[r²SCAN] amorphous InGaZnO4 quenched at 270 K/ps, O atom (bonded to 1 Ga and 3 Zn; 2.53 Å from the defect) at an O vacancy holding two H (charge 0; as two H on metals; the missing O was bonded to 1 In, 1 Ga and 2 Zn; nearest metals Ga at 1.8 Å, Zn at 2.0 Å, In at 2.2 Å, Zn at 2.3 Å and In at 3.6 Å) (remark: not checked against measurements; a learned potential made the glass; with the core hole its sign may differ): initial-state O 1s binding-energy shift (relative to its element's mean in the defect-free film) = 0.16 eV, initial-state O 1s binding-energy shift (relative to the same atom without the defect) = -0.08 eV
[r²SCAN-D4/SMD//B3LYP-D4] Si–O bond cleavage in SiF3-OGe(OH)3, a cluster model of oxidized SiGe, via acidic hydrolysis with H3O⁺ in aqueous solution, explicit solvation by 3 further H2O, 1 mol dm⁻³ etchant, by an associative mechanism (remark: this method missed its lab check; probably too high, as the hydronium must stay beside the bond): Gibbs energy of the fourth transition state relative to the separated reactants (Si-O breaks, 25 °C) = 54.4 kJ/mol, Gibbs energy of the product complex relative to the separated reactants (25 °C) = 42.4 kJ/mol
[r²SCAN on HSE06 geometries] monoclinic HfO2 in P21/c, vacancy–vacancy defect pair (Va_O–Va_Hf), charge -3, spin 1/2, on the O site with 3 Hf at a mean 2.08 Å, about C1 symmetry, nucleus: O with 4 Hf at 2.12 to 2.26 Å, 4.88 Å from the atom with the most spin (remark: in a test radical the isotropic part was over 25% off the all-electron value): isotropic ¹⁷O hyperfine coupling a = -8.89 MHz, axial ¹⁷O hyperfine coupling b (A∥ = a + 2b) = -1.25 MHz
[r²SCAN+rVV10 with HSE06 band edges + a hydrogenic model with r²SCAN's band mass] rhombohedral Sb2Te3, silicon at an interstitial site (Si_i), at the chemical-potential limit giving the lowest formation energy, Δμ(Si) = -0.02 eV (elemental reference) (remark: an unsure finite-size correction; a lower state may be missing; not checked against measurements): formation energy with Fermi level at valence band top (charge +1) = 1.64 eV, formation energy with Fermi level at valence band top (charge 0) = 2.07 eV
[binary-encounter-Bethe (BEB) theory on Hartree-Fock orbitals with an ωB97M-V threshold] gaseous GeMe2(NH2)2, name: diaminodimethylgermane (remark: not checked against measurements): total electron-impact ionization cross section at 10 eV = 0.154 Å², total electron-impact ionization cross section at 12 eV = 0.535 Å², total electron-impact ionization cross section at 15 eV = 1.79 Å², total electron-impact ionization cross section at 20 eV = 4.93 Å², total electron-impact ionization cross section at 30 eV = 9.55 Å², total electron-impact ionization cross section at 50 eV = 13.4 Å²
[LDA] rock-salt phase of AlN containing 4.17 at.% Mg (cation basis) and 4.17 at.% O (anion basis), fully relaxed, single Al46Mg2N46O2 SQS (remark: the same calculation in r2SCAN+rVV10 missed its lab check): energy relative to the wurtzite phase = 171.7 meV per formula unit
[vdW-DF2] HCOOH adsorbate on the clean (111) surface of copper, adsorbed without dissociation, 1.14/nm² (remark: the same calculation in r2SCAN+rVV10 missed its lab check): adsorption energy (negative if bound) = -0.30 eV
[RPBE ΔSCF on r²SCAN+rVV10 geometries] bare Mo(110), F atom (bonded to C; F-C 1.38 Å; one of 3 alike) of intact adsorbed hexafluoroacetylacetone (enol), coverage 0.89 per nm² (remark: its lab check passed, but had no case like this): core-level F 1s binding energy (from the Fermi level, calibrated to one measured line) = 687.43 eV
[RPBE//rev-vdW-DF2] reaction Al(CH3CH(CH2)CH3)(N(CH3)2)* → Al(CH3CH(CH2)CH3)* + N(CH3)2* on Al-terminated Al3Ti(110) (remark: this method puts whole depositions too far uphill): reaction energy (each species adsorbed separately) = 0.16 eV
[ωB97M-V//ωB97X-D3(BJ)] gas-phase ion-pair formation e⁻ + BiPh → Bi⁺ + Ph⁻ + e⁻ (remark: not checked against measurements; an atom's spin-orbit lowering may be too small): thermochemical threshold energy at 0 K = 8.42 eV
[transition-state theory on r²SCAN+rVV10 with PBEsol's prefactor] single adatom of W on the Rh(111) substrate capped with one pseudomorphic Ru layer (remark: not checked against measurements; the program warned about an electronic state; the slab's magnetism may be an artefact; the added element's arrangement is assumed): rate per path of hopping in the easiest direction (25 °C) = 900 s⁻¹, rate per path of hopping in the easiest direction (100 °C) = 70000 s⁻¹, rate per path of hopping in the easiest direction (250 °C) = 9.9e+06 s⁻¹, rate per path of hopping in the easiest direction (400 °C) = 1.5e+08 s⁻¹
[HSE06-D3(BJ)//r²SCAN+rVV10 with a CCSD(T) cluster correction] β-Si3N4(0001) slab covered with 6.0 F/nm² and 6.0 NH/nm², etch step (*N)2(*NH)SiF + HCl(g) → (*N)2SiClF···*NH2 (HCl adding across the Si-N back bond (to *NH)), A_cell = 1.50 nm² (remark: not checked against measurements): adsorption energy before reaction (negative if bound) = -0.26 eV, reaction energy (from the separated reactants to the product) = 0.95 eV
[CCSD(T)//ωB97X-D3(BJ)] the gas-phase dissociative ionization e⁻ + TaF2Cl3 → TaFCl3⁺ + F + 2 e⁻ (remark: not checked against measurements): thermochemical threshold energy at 0 K = 12.82 eV
[PBEsol ΔSCF on HSE06 geometries] polar-oriented GaN with Si3N4 overlayers, N atom (bonded to 2 Si at 1.74 to 1.75 Å and 1 Ga at 1.92 Å; 3.0 Å from the defect's centre; 1.1 Å into the amorphous Si3N4 from the interface at the Ga face (0001) of GaN) at an N vacancy (charge 0; spin moment 1 μB; 1.4 Å into the GaN from the interface at the Ga face (0001) of GaN) in a stack (remark: atoms' shifts narrowly missed their lab check; one small model of the interface): initial-state part of the N 1s shift (relative to the same atom without the defect) = 0.16 eV, final-state (screening) part of the N 1s shift (relative to the same atom without the defect) = -0.22 eV
[harmonic transition-state theory on rev-vdW-DF2] reaction RuCl* + H* → Ru* + HCl* on Ru(0001) (remark: this method missed its lab check on barriers; probably too high; only an estimate, as no saddle converged): log10 of the forward rate constant in s⁻¹ (200 °C, per site at unit coverages) = -6.3, log10 of the forward rate constant in s⁻¹ (300 °C, per site at unit coverages) = -2.6, log10 of the forward rate constant in s⁻¹ (400 °C, per site at unit coverages) = 0.1, log10 of the backward rate constant in s⁻¹ (300 °C, per site at unit coverages) = 12.9
[PBEsol on rescaled r²SCAN geometries] AlIr in Pm-3m, suspended 0.98 nm diameter [110]-oriented nanowire, longitudinal transport at 300 K, one 24-atom Al12Ir12 unit per period (remark: not checked against measurements): ballistic conductance = 6.83 G₀, ballistic conductance per cross-sectional area = 0.697 ×10¹⁵ S/m², ratio to the bulk's ballistic conductance per area = 2.17, ratio to the bulk's conductivity (at the same constant relaxation time) = 1.37
[HSE06//r²SCAN+rVV10] AlN(0001) surface with 3/4 ML NH2 and 1/4 ML NH3 atop Al, after substitution of Br for 1.0 NH2 per nm², reaction NH2(surface) + HBr(g) → Br(surface) + NH3(g), 1.00 nm² slab cell (remark: not checked against measurements; the polar slab has an unscreened field): mean reaction energy (from zero up to this coverage) = -0.90 eV
[PW6B95-D3(BJ)//ωB97X-D3(BJ)] the gas-phase reaction RuCp2 + SiF(OSiH3)3 → RuCpF + Si(OSiH3)3(cyclo[CHCHCHCHCH]), second reactant: a molecular model of a fluoride; surface modeled: silica (remark: not checked against measurements): transition-state enthalpy at 298 K (relative to the separated reactants, singlet path, step 2 of 2) = 232.4 kJ/mol
[HSE06] SiO2 on strained Si0.5Ge0.5(001) lattice-matched in plane to Si, O atom (bonded to 2 Si at 1.62 to 1.65 Å with an angle of 134°; 3.0 Å from the defect's centre; 1.4 Å into the amorphous SiO2 from the interface) at a Si dangling bond (backed by two Si and one Ge, a centre of the Pb family) with B in place of the Si (charge 0; 1.2 Å into the Si0.5Ge0.5 from the interface) in a stack (remark: one small model of the interface; the alloy is an ordered stand-in): intrinsic-atomic-orbital (IAO) charge of O (ground state) = -0.91 e
[r²SCAN] hcp Ru(0001) / 4 atomic planes of fcc Ir(111) / hcp Ru(0001) junction, layers bottom-up, max. strain 0.4%, close-packed directions parallel (remark: an idealized interface): interlayer spacing (between the lower Ru and the Ir) = 2.17 Å, shortest Ru-Ir distance (between the lower Ru and the Ir) = 2.68 Å
[rev-vdW-DF2//r²SCAN+rVV10] ScF3(100) surface at its five-coordinated site, reaction Sc(OCH3)* + F* + Si(CH3)3(OCH3)(g) → Sc(OCH3)2* + SiF(CH3)3(g) at a top Sc atom (originally bonded to 5 F), 1.62 nm² slab cell (remark: not checked against measurements): reaction energy of the ligand's uptake = 0.04 eV
[r²SCAN + SOC + Boltzmann transport] D022 Al3Nb in I4/mmm, D022 structure (remark: the same calculation in r2SCAN missed its lab check): electron mean free path at 295 K, as ρλ over the phonon-limited resistivity (along a) = 34.5 nm, electron mean free path at 295 K, as ρλ over the phonon-limited resistivity (along c) = 28.4 nm, current-weighted electron mean free path at 295 K (along a) = 45.0 nm, current-weighted electron mean free path at 295 K (along c) = 45.5 nm
[DD-PBE0 on HSE06 geometries] low quartz (SiO2), phosphorus on the oxygen site (P_O), charge 0, spin 1/2, about C1 symmetry, nucleus: Si with 3 O at 1.61 to 1.62 Å and 1 P at 2.17 Å, 2.17 Å from the atom with the most spin, mean of 2 alike: net spin on the atom (in its Voronoi cell) = 0.020 electrons
[r²SCAN+rVV10] initially bare RuAl(110), after adsorbing 16.0 Cl per nm², reaction 1/2 Cl2(g) → Cl(surface), 1.00 nm² cell (remark: this method missed its lab check; a rebuilt layer, which a real surface needn't reach; r2SCAN+rVV10's magnetism here may be an artefact): mean reaction energy (from zero up to this coverage) = -1.93 eV, mean reaction energy (from 12.0 per nm² up to this coverage) = -1.28 eV
[ωB97X-D3(BJ)] gaseous Te(SiMe3)2⁻, doublet, anion of: bis(trimethylsilyl)tellurium (remark: the ion is at best metastable): Hirshfeld charge on the Te atom = -0.43 e, least positive Hirshfeld charge on one trimethylsilyl ligand = -0.34 e, most positive Hirshfeld charge on one trimethylsilyl ligand = -0.23 e, Hirshfeld spin population on the Te atom = 0.28, lowest Hirshfeld spin population on one trimethylsilyl ligand = 0.07, highest Hirshfeld spin population on one trimethylsilyl ligand = 0.65
[LAK on r²SCAN geometries] amorphous In-Ga-Zn oxide (In:Ga:Zn = 5:1:3), In atom (with a share of the trapped electrons; neighbours O at 2.10, 2.23 and 2.26 Å; nearest metal Zn at 2.55 Å; 2.17 Å from the defect) at an O vacancy holding one H (charge -1; as H on metal; the missing O was bonded to 2 In, 1 Ga and 1 Zn; nearest metals Ga at 2.0 Å, In at 2.2 Å, In at 2.2 Å, Zn at 2.3 Å and In at 3.4 Å) (remark: such values missed their lab check, which had only other elements; a learned potential made the glass; it may ionize in a larger cell; metals trap two of the electrons, and in HSE06 such forms are almost never as stable as charge +1): quadrupole coupling C_Q of ¹¹⁵In = -431 MHz, field-gradient asymmetry η = 0.39
[scalar-relativistic r²SCAN] isolated neutral Ge–Pd diatomic system, lowest-lying state found, taken as positive with the positive pole at Pd: dipole moment (1.3 Å apart) = -0.83 D, dipole moment (1.4 Å apart) = -1.35 D, dipole moment (1.5 Å apart) = -0.99 D, dipole moment (1.6 Å apart) = -0.71 D, dipole moment (1.8 Å apart) = -0.35 D, dipole moment (2 Å apart) = -0.28 D
[scalar-relativistic r²SCAN] isolated neutral C–Ca diatomic system, most stable electronic state found: highest occupied orbital energy (0.35 Å apart) = -4.11 eV, highest occupied orbital energy (0.4 Å apart) = -4.08 eV, highest occupied orbital energy (0.45 Å apart) = -4.27 eV, highest occupied orbital energy (0.5 Å apart) = -4.98 eV, highest occupied orbital energy (0.6 Å apart) = -5.59 eV, highest occupied orbital energy (0.7 Å apart) = -4.93 eV
[ωB97M-V//ωB97X-D3(BJ)] dissociative (e,2e) reaction of gas-phase SnBr2I leading to neutral SnBr2 and the I⁺ ion (remark: not checked against measurements): thermochemical threshold energy at 0 K = 11.12 eV
[scalar-relativistic r²SCAN] isolated neutral C–Pd diatomic system, most stable electronic state found: highest occupied orbital energy (1 Å apart) = -4.34 eV, highest occupied orbital energy (1.1 Å apart) = -4.54 eV, highest occupied orbital energy (1.2 Å apart) = -4.73 eV, highest occupied orbital energy (1.3 Å apart) = -4.89 eV, highest occupied orbital energy (1.4 Å apart) = -4.99 eV, highest occupied orbital energy (1.5 Å apart) = -5.05 eV
[optB88-vdW//r²SCAN+rVV10] TiN (100), bare, MoF6 adsorbed on a full inhibitor layer of butanethiol (bound by BuSH → C4H9S* + ½ H2; 5.6 per nm²), in-plane cell area 1.78 nm² (remark: not checked against measurements; its electronic state is in doubt; the adsorbed precursor is ionized, so this holds only at about one per cell; the reference layer relaxed to a lower form): molecular adsorption energy (negative if bound) = -0.92 eV
[PBE0-D3(BJ)//ωB97X-D3(BJ)] the gas-phase dissociative electron attachment e⁻ + InMe3(thf) → InMe3⁻ + THF, thf: tetrahydrofuran (remark: not checked against measurements): thermochemical threshold energy at 0 K = 0.29 eV